Fe2 Hf3 Mn7 in R-3m, No. 166 / r²SCAN / absolute local spin moment on Fe including SOC: 1.90 Bohr magnetons
Cu1 In1 Mg6 in I4/mmm, No. 139 / r²SCAN / formation energy from the elements: -0.01 eV atom⁻¹
Hf4 Ir7 Si6 in Im-3m, No. 229 / r²SCAN (remark: metallic, and in good metals electrons carry most of the heat) / Pugh's ratio B/G: 2.02 / longitudinal speed of sound: 5.23 km s⁻¹ / transverse acoustic velocity: 2.86 km s⁻¹ / Debye velocity: 3.19 km s⁻¹ / Debye characteristic temperature: 383 K / lower limit of lattice thermal conductivity: 0.99 W m-1 K-1
lithium tetrahydroberyllate in P2_1/c, No. 14 / r²SCAN / 46 component of the elastic stiffness tensor in Voigt notation: -2.6 GPa
Ga2 Po1 S4 in I4/m, No. 87 / r²SCAN / computed direct band gap: 2.33 eV / computed band gap with SOC: 2.10 eV
Al1 Ba1 Ga1 Zn2 in I4mm, No. 107 / r²SCAN / ωp: 5.41 eV / rms band velocity at the Fermi level: 7.74 ×10⁵ m/s / ρλ: 13.6 ×10⁻¹⁶ Ω m² / ωp,min: 5.38 eV / ωp,max: 5.45 eV / resistivity–mean free path product along the best axis: 13.2 ×10⁻¹⁶ Ω m²
hP16-tungsten triboride / r²SCAN / wavelength of the dip in R(λ): 490 nm / dip reflectance: 40 %
Ir3 Sn4 Sr2 Zn1 in P-4m2, No. 115 / r²SCAN / computed band gap with SOC: 0.00 eV
As1 Au1 Sr2 in R-3m, No. 166 / r²SCAN+rVV10 / nearest-neighbour Sr–As distance: 3.08 Å / nearest-neighbour Sr–Au distance: 3.26 Å
BaCuS2 in P4/nmm / HSE / computed energy band gap: 0.00 eV
Fr1 O6 Pt1 Te1 in P312, No. 149 / r²SCAN / formation energy from the elements: -1.01 eV atom⁻¹
Ru4 Sc3 Ti1 in P4/mmm, No. 123 / r²SCAN / real part of the dielectric constant at a wavelength of 633 nm: 7.2 / imaginary relative permittivity (2nk) at 633 nm: 17
Cu1 F5 K2 in P4/mmm, No. 123 / r²SCAN / average Bader charge of K: 0.91 e / average Bader charge of Cu: 1.73 e / average Bader charge of F: -0.71 e
C32H32N2O4S4 in P-1 / r²SCAN+rVV10 / mh* (7° from b): 15 m₀ / effective hole mass along a direction tilted 10° from the normal to the b–c plane: 28 m₀
CH5FO4PSc in P2_12_12_1, No. 19 / r²SCAN+rVV10 / conduction-band effective mass: 7.10 m₀
Nd1 O6 Pr2 Rb3 in C2/m, No. 12 / r²SCAN / formation energy from the elements: -2.76 eV atom⁻¹